Calculated properties

crystal, system, functional, remark, thermodynamic threshold (T = 0 K) [eV]
appearance of O⁺ from gaseous CrO2I2 under electron impact (co-products: CrOI2 + 2 e⁻), -, ωB97M-V//ωB97X-D3(BJ), "not checked against measurements; unsure, as CCSD(T) disagrees; the double hybrid and the other functionals disagree", 17.33
gas-phase dissociative ionization e⁻ + BF3(NHMe2) → BF3 + HNMe2⁺ + 2 e⁻, -, r2SCAN-D4//ωB97X-D3(BJ), not checked against measurements, 9.15
gas-phase ion-pair formation e⁻ + Mo(EtCp)(CO)2(NO) → Mo(CO)2(NO)⁺ + EtCp⁻ + e⁻, -, B2GP-PLYP-D3(BJ)//ωB97X-D3(BJ), not checked against measurements, 10.39
"dissociative electron ionisation of an isolated AsF5 molecule into AsF4⁺, atomic fluorine and 2 outgoing electrons", -, PBE0-D3(BJ)//ωB97X-D3(BJ), not checked against measurements, 13.64
gas-phase dissociative ionization e⁻ + SnMe2(OH) → SnMe2 + OH⁺ + 2 e⁻, -, PBE0-D3(BJ)//ωB97X-D3(BJ), not checked against measurements, 15.76
gas-phase dissociative electron attachment e⁻ + AlCl2(NHtBu) → AlCl2⁻ + NHtBu, -, r2SCAN-D4//ωB97X-D3(BJ), not checked against measurements, 1.92
electron-impact fragmentation of C2F5Br gas into the cation C2F5⁺ and the atomic anion Br⁻, parent molecule: bromopentafluoroethane, ωB97M-V//ωB97X-D3(BJ), not checked against measurements, 8.80
gas-phase dissociative electron attachment e⁻ + AsMe2(NCO) → AsMe(NCO)⁻ + CH3, -, r2SCAN-D4//ωB97X-D3(BJ), not checked against measurements, 1.26
"dissociative (e, 2e) ionisation of an isolated Mg(allyl) molecule into a singly charged magnesium cation and neutral allyl", -, r2SCAN-D4//ωB97X-D3(BJ), not checked against measurements, 8.15
the gas-phase dissociative ionization e⁻ + CH2(SiMe3)2 → (CH3)3SiCH2Si(CH2)(CH3)2⁺ (rearranged) + H + 2 e⁻, parent molecule: bis(trimethylsilyl)methane, CCSD(T)//ωB97X-D3(BJ), not checked against measurements, 10.22
gas-phase dissociative ionization e⁻ + GaMe2(SiH3) → GaMe2 + SiH3⁺ + 2 e⁻, -, CCSD(T)//ωB97X-D3(BJ), not checked against measurements, 11.07
gas-phase dissociative electron attachment e⁻ + Ru(CNMe) → Ru + CNMe⁻ (as loosely held pieces), CNMe: methyl isocyanide, PBE0-D3(BJ)//ωB97X-D3(BJ), not checked against measurements; an atom's spin-orbit lowering may be too small, 2.25
gas-phase dissociative electron attachment e⁻ + ZrEtCl → ZrCl + C2H5⁻, -, ωB97M-V//ωB97X-D3(BJ), not checked against measurements; a ground state's spin is unsure, 3.21
gas-phase ion-pair formation e⁻ + ZrF4(SMe2) → ZrF4⁻ + Me2S⁺ + e⁻, -, ωB97M-V//ωB97X-D3(BJ), not checked against measurements, 8.73
the gas-phase ion-pair formation e⁻ + GeMe2(NH2) → GeMe2⁺ + NH2⁻ + e⁻, -, B2GP-PLYP-D3(BJ)//ωB97X-D3(BJ), not checked against measurements, 9.71
gas-phase electron-impact dissociative ionization MoF(OH) + e⁻ → OH⁺ + MoF + 2e⁻, -, r2SCAN-D4//ωB97X-D3(BJ), not checked against measurements, 17.10
gas-phase ion-pair formation e⁻ + Ru(CO)4(NCMe) → Ru(CO)4⁻ + MeCN⁺ + e⁻, NCMe: acetonitrile, B2GP-PLYP-D3(BJ)//ωB97X-D3(BJ), not checked against measurements, 11.03
electron-impact fragmentation of TeHBr gas into the cation TeBr⁺ and the atomic anion H⁻, -, B2GP-PLYP-D3(BJ)//ωB97X-D3(BJ), not checked against measurements, 10.57
dissociation of an isolated GeHBr3 molecule into GeHBr2 and Br⁻ upon capture of a free electron, -, CCSD(T)//ωB97X-D3(BJ), not checked against measurements, 0.03
dissociation of an isolated CuHCl molecule into CuCl and H⁻ upon capture of a free electron, -, r2SCAN-D4//ωB97X-D3(BJ), not checked against measurements, 1.03
reaction Nb(OH)4(g) + e⁻ → Nb(OH)3⁺(g) + OH⁻(g) + e⁻, -, CCSD(T)//ωB97X-D3(BJ), not checked against measurements, 8.98
gas-phase dissociative ionization e⁻ + SiHMe(OEt) → SiH(OEt) + CH3⁺ + 2 e⁻, -, ωB97M-V//ωB97X-D3(BJ), not checked against measurements, 11.86
appearance of F⁺ from gaseous TaF2 under electron impact (co-products: TaF + 2 e⁻), -, ωB97M-V//ωB97X-D3(BJ), not checked against measurements; a ground state's spin is unsure, 23.81
gas-phase dipolar dissociation e⁻ + IrF(CO) → IrF⁻ + CO⁺ + e⁻, -, r2SCAN-D4//ωB97X-D3(BJ), not checked against measurements, 15.21